Sr4OF6 [P42/nmc]; DD-RSH-CAM with spin-orbit coupling; calculated band gap E_g 8.27 eV
ZrGeTe4 [Cmc2_1, orthorhombic]; derived from AMSET without the carriers' screening of phonons (r2SCAN's bands fitted to HSE06's, with spin-orbit coupling), and from the phonons' Boltzmann equation (r2SCAN+rVV10); dimensionless figure of merit at 600 K, optimized over hole concentration, with the phonon thermal conductivity scaled from 300 K 0.328
AlScCO [R-3m, rhombohedral]; DFT (r2SCAN); magnetic moment per atom 0.00 μ_B/atom
olivine-type Mn2SiS4 [Pnma, orthorhombic]; DFT (r2SCAN); calculated band gap E_g 1.44 eV
Mg2AsN3 [Cmc2_1, orthorhombic]; Boltzmann equation in the hybrid HSE06; fractional contribution of the wave-like channel to κ_ph at T = 300 K (BTE, HSE06 force constants) 0.64 %; ratio of maximum to minimum directional lattice thermal conductivity at 300 K from the Boltzmann transport equation with HSE06 1.26; κ_L along the lowest-κ direction at 300 K (HSE06, BTE) 40.43 W/(m K); mean ratio of phonon linewidth to phonon frequency at 300 K from the Boltzmann equation with HSE06 force constants 0.62 %; average lattice thermal conductivity at 300 K (HSE06) 44.5 W/(m K)
Sn2CdBeP4 [I-4, tetragonal]; PBEsol, with the gap widened to HSE06's; electronic dielectric constant with a scissor shift to the HSE06 band gap 10.1; static dielectric constant with the band gap corrected to the HSE06 value 12.4
AuCsTe [Pmma, orthorhombic]; r2SCAN+rVV10; enthalpy of formation -0.79 eV per atom
Ru2ThSi2 [I4/mmm, tetragonal]; DFT (r2SCAN); lowest mode Grüneisen parameter among Γ-point phonons above 50 cm⁻¹ 0.90; mode Grüneisen parameter of the highest-frequency zone-center phonon 1.24; pressure coefficient of the highest zone-center phonon frequency 2.77 cm⁻¹ per GPa; highest Γ-point phonon frequency without LO–TO splitting 386 1/cm; dω/dP of the highest Raman-active mode 2.77 cm⁻¹ per GPa; bulk modulus B under hydrostatic conditions 172 GPa
CsSbTeO6 [Imma]; r2SCANh; calculated band gap E_g 2.61 eV
MnCuO2 [C2/m, monoclinic], temperature: 300; Boltzmann equation in the hybrid HSE06; mean ratio of phonon linewidth to phonon frequency at 300 K from the Boltzmann equation with HSE06 force constants 1.70 %; fractional contribution of the wave-like channel to κ_ph at T = 300 K (BTE, HSE06 force constants) 1.00 %
In2Ag2TeSe3 [C2, monoclinic]; hybrid DFT (HSE06); enthalpy of formation -0.51 eV per atom
TiHf2O6 [P4_2/mnm, tetragonal]; r2SCAN0; calculated lowest direct bandgap 5.54 eV; volumetric mass density 7.93 g/cm3; formation energy with respect to competing phases 52 meV/atom
alpha-V2Cu3O8; r2SCAN+U (remark: without scattering by spins); κ_L along a at 300 K (BTE, r2SCAN+U) 4.55 W/(m K); lattice thermal conductivity along the b axis at 300 K (BTE, r2SCAN+U) 2.49 W/(m K); c-axis lattice thermal conductivity at 300 K from the Boltzmann transport equation with r2SCAN+U 3.88 W/(m K); lattice thermal conductivity along the most conductive direction at 300 K (BTE, r2SCAN+U) 5.89 W/(m K); orientation-averaged κ_ph at 300 K with all elements monoisotopic (Boltzmann transport, r2SCAN with a Hubbard U correction) 3.79 W/(m K)
beta-USi2 [P6/mmm, hexagonal], (20-21) face; DFT (r2SCAN); surface energy per unit area 1.20 J m-2
SnHgCa [P6_3mc, hexagonal], (10-12) face; DFT (r2SCAN); surface energy per unit area 0.68 J m-2
PtGeS [Pca2_1, orthorhombic]; hybrid DFT (HSE06); calculated band gap E_g 1.38 eV
In2PrLi [Fm-3m, cubic]; r2SCAN+rVV10 (remark: 4f levels left out); calculated band gap E_g 0.00 eV
Y3GaO6 [Cmc21]; DFT (r2SCAN); hydrostatic piezoelectric charge coefficient 0.373 pC/N; algebraically smallest principal piezoelectric strain constant under a polar-axis field -1.1 pC/N; maximum shear piezoelectric coefficient 5.6 pC/N; k²_max (thickness-shear mode) 1.4 %
Hg2SnSiP4 [I-4], (114) surface; DFT (r2SCAN); surface energy per unit area 0.64 J m-2
Bi3GaSe6 [R3m]; r2SCAN+rVV10; cell volume per atom 27.1 Å^3/atom
Al3GaAs4 [P-43m, cubic]; AMSET without the carriers' screening of phonons (r2SCAN's bands fitted to HSE06's, with spin-orbit coupling); n-type carrier mobility at 600 K computed with AMSET 273 cm²/(V s); maximum n-type power factor at 600 K (AMSET) 32.5 μW/(cm K²); Seebeck coefficient calculated with AMSET at 600 K and an electron concentration of 10¹⁹ cm⁻³ -236 uV/K; ZT at optimal n-type doping (T = 600 K, assumed κ_L) 0.59; AMSET-calculated n-type mobility at 600 K along the axis with the second-highest mobility 273 cm²/(V s); 1/τ_POP (electrons, pure crystal, 600 K) 27.7 per ps
Cu4BaS4 [P-3m1, trigonal]; Meep, on r2SCAN+rVV10; wire-grid PER at 365 nm 13.5 dB; TM transmittance of the wire-grid polarizer at 365 nm 73 %
Sr3BO3P [P6_3/mmc, hexagonal]; DFT (r2SCAN); volumetric mass density 3.83 g/cm3; formation energy with respect to competing phases -44 meV/atom; E_coh per atom 5.51 eV per atom
RaSi6N8 [Imm2, orthorhombic]; DFT (r2SCAN); volumetric mass density 4.62 g/cm3; formation energy with respect to competing phases -1 meV/atom; E_coh per atom 5.82 eV per atom